Crystal  Symmetry  Case  Theory  Energy difference ΔE with respect to the unstrained lattice [meV/atom]  Uniaxial stress (tension positive) [GPa]
VTaSe$_4$  Cmmm  uniaxially strained by -0.75% along [001]  CHGNet 0.3.0 (machine-learned potential)  0.173  -0.289